Computed values

GFN1-xTB (tight binding) gives zinc-blende SiGe [F$\bar{4}$3m] a structural energy difference relative to the R$\bar{3}$m form of 18.63 meV/atom. GGA-PBE gives Ba2TiTaO6 [P4/mmm] (+2.4% biaxial strain in the (100) plane, other dimensions held) a near-Fermi-level density of states (DOS, window half-width ≈ 0.2 eV) of 0.242 states/eV per atom. r²SCAN gives orthorhombic Hf$_{3}$TiN$_{4}$ [Pmm2] (uniaxial strain ε = -2.25% along [001]) (remark: doubtful) a strain energy per atom of 8.995 meV/atom. GGA-PBE predicts that CoRu2Si6 [P-3m1] has a density of 5.527 g/cm^3, an average nearest-neighbor distance of 2.365 Å, an a-axis lattice constant of 3.762 Å, a lattice parameter c of 10.53 Å and a Ru-site bond length averaged over the 8 nearest neighbours of 2.479 Å. GGA-PBEsol gives monoclinic Zn$_{4}$S$_{3}$Se [Pm] (uniaxial strain ε = +1.5% along [001]) a hole effective mass (harmonic mean over directions) of 0.375 m_e, a strain energy per atom of 1.155 meV/atom and an applied uniaxial stress (σ > 0 for tension) of 1.347 GPa. r²SCAN gives tetragonal Mg$_{5}$Se$_{4}$Te [I$\bar{4}$m2] a mean atomic volume of 27.6 Å³/atom. PET-OMAD-S (machine-learned potential) predicts that cubic Pt$_{2}$ZnSn [F$\bar{4}$3m] (under 4 GPa pressure) has a wavenumber of the lowest-lying optical phonon at the Brillouin zone centre (negative if imaginary) of 104.0 1/cm. PET-OMAD-S (machine-learned potential) gives CsCl-type AuCd (biaxially strained by +0.5% in the (110) plane) a strain energy per atom of 0.411 meV/atom and an average in-plane stress (tensile positive) of 0.705 GPa. GGA-PBEsol gives monoclinic CoNi$_{3}$Ge$_{2}$Si$_{2}$ [Pm] (+1.5% (001) biaxial strain, out-of-plane dimension fixed) a near-Fermi-level density of states (DOS, window half-width ≈ 0.2 eV) of 0.296 states/eV per atom, a strain energy per atom of 6.911 meV/atom and an average in-plane stress (tensile positive) of 5.742 GPa. PBE+D3(BJ) gives rhombohedral CdSnAs$_{2}$ [R3m] (in the PbSnAs$_{2}$ lattice) a calculated E$_{g}$ of 0.00 eV. In the lab, unstrained CdSnAs2 (chalcopyrite, I-42d) shows a band gap of 0.26 eV. r²SCAN gives trigonal GeMoCSn [P3m1] a calculated E$_{g}$ of 0.00 eV. GGA-PBE predicts that rhombohedral InBN$_{2}$ [R3m] has a mean atomic volume of 10.8 Å³/atom. PBE+D3(BJ) gives monoclinic NbW$_{3}$S$_{3}$Se$_{5}$ [Cm] (uniaxial strain ε = -1.5% along [001]) a strain energy per atom of 2.572 meV/atom and an applied uniaxial stress (σ > 0 for tension) of -2.939 GPa. GGA-PBEsol predicts that Au2ZnSnS4 [I-4] has a mean atomic volume of 22.2 Å³/atom. SevenNet-l3i5 (machine-learned potential) gives rhombohedral MgCdSn$_{2}$O$_{6}$ [R3] (remark: without LO-TO splitting) a highest optical phonon frequency at Γ of 596 1/cm. GGA-PBEsol predicts that tetragonal Sr$_{2}$SnZrO$_{6}$ [P4/mmm] (under 3 GPa pressure) has a calculated lowest direct bandgap of 4.012 eV.